At the DFT-r2SCAN level, AgCuIn2 (space group P3m1) shows an average volume per atom of 19.8 Å³ per atom.